[rMGGAC] Co2Al3 in I4/mmm, #139: magnetization M = 0.23 μ_B/atom
[HSEsol] NaGeAs in R3m, #160: calculated smallest valence-to-conduction band gap at the same k-point = 1.119 eV
[PET-OMat-S (machine-learned potential)] NbCoSi in F-43m, #216: bulk modulus K = 204 GPa
[r2SCAN] Na3ScP2O8 in C2/m, #12 (remark: doubtful): electron band mass = 3.04 m₀
[PBEsol] Sc2As in P4/nmm, #129: near-Fermi-level density of states (DOS, window half-width ≈ 0.2 eV) = 0.780 states/eV per atom, Hill-averaged shear modulus GH = 61.18 GPa, aggregate Young's modulus Y (VRH) = 150.1 GPa, elastic tensor component C11 = 154.9 GPa, elastic tensor component C12 = 55.39 GPa, elastic tensor component C13 = 47.83 GPa
[PET-OMat-S (machine-learned potential)] Nb3AlC in Pm-3m: elastic tensor component C11 = 211.8 GPa, elastic tensor component C12 = 149.7 GPa, elastic tensor component C44 = -1.20 GPa
[PBEsol] Na2CuGaF6 in C2/m, #12: ε(0) = 5.0
[LDA] InGa2AlSb2As2 in Cm: frequency of the lowest Γ-point optical mode (negative values denote imaginary frequencies) = 45.25 1/cm
[TASK] Si3GeSn2 in I-4m2, #119, (001) in-plane biaxial strain of +1%: calculated energy gap = 0.73 eV
[PBEsol] AgIn2SbTe2 in I-4m2: Hill-averaged shear modulus GH = 15.97 GPa, aggregate Young's modulus Y (VRH) = 42.70 GPa, elastic tensor component C11 = 69.43 GPa, elastic tensor component C12 = 25.07 GPa, elastic tensor component C13 = 36.94 GPa, elastic tensor component C33 = 55.79 GPa
[r2SCAN] beta1-Cu3Al in Fm-3m, #225, under uniaxial strain of +1.5% in the [111] direction (remark: without LO-TO splitting): highest optical phonon frequency at Γ = 302 1/cm
[r2SCAN] CsCl-type VRu: near-Fermi-level density of states (DOS, window half-width ≈ 0.2 eV) = 1.561 states/eV per atom, avg. Fermi velocity vF = 3.142 10⁵ m/s
[r2SCAN] Na2LiRhH6 in P-3m1, #164: mean high-frequency relative permittivity = 3.008, static refractive index n(0) averaged over directions = 1.734, double refraction (ne − no) = 0.020
[HSE12s] V3S2 in I4/mmm, #139, at 3 GPa: calculated energy gap = 0.00 eV
[OFR2] YAgSn in F-43m, #216: near-Fermi-level density of states (DOS, window half-width ≈ 0.2 eV) = 0.116 states/eV per atom
[PBEsol] Sr2AgHg in Amm2, #38: frequency of the lowest Γ-point optical mode (negative values denote imaginary frequencies) = 62.95 1/cm
[r2SCAN+D3(BJ)] silicon dioxide (SiO2) in I-42d, #122, under uniaxial strain of +1% in the [110] direction: energy relative to the unstrained structure = 0.228 meV atom⁻¹, uniaxial stress σ (positive in tension) = 0.500 GPa
[LDA] Sn4Zn2S3Se3 in P3m1, #156 (remark: without LO-TO splitting): highest optical phonon frequency at Γ = 337 1/cm
[r2SCAN] CaBiTe3 in C2/m, #12: reciprocal of the direction-averaged inverse hole effective mass = 0.339 m₀
[r2SCAN] CaMg2H6 in P4/mmm, +0.8% biaxial strain in the (110) plane: strain along the (110) plane normal = -0.414 %
[rVV10] Sr2Mg2PdPtSi4 in C222, +2.25% biaxial strain in the (100) plane: cell volume per atom = 20.7 Å³ per atom
[PET-OMat-S (machine-learned potential)] CaLaAgSeTe2 in Cmcm: frequency of the lowest Γ-point optical mode (negative values denote imaginary frequencies) = 38.35 1/cm
[r2SCAN] Tl3VSe4 in I-43m, #217, (111) in-plane biaxial strain of +4.5%: calculated smallest valence-to-conduction band gap at the same k-point = 1.648 eV
[PBEsol+D3] KRbLi2I4 in Amm2, #38: formation energy per atom = -1.62 eV atom⁻¹